First-principles data

amorphous In-Ga oxide (In:Ga = 1:5), O atom (bonded to 4 Ga; 2.75 Å from the defect) at an O vacancy (charge +2; the missing O was bonded to 1 In and 2 Ga; nearest metals Ga at 2.2 Å, In at 2.3 Å, Ga at 2.7 Å, Ga at 2.9 Å and Ga at 3.3 Å)
functional: HSE06 on r2SCAN geometries
remark: such values missed their lab check; a learned potential made the glass
NQCC C_Q for ¹⁷O: -4.12 MHz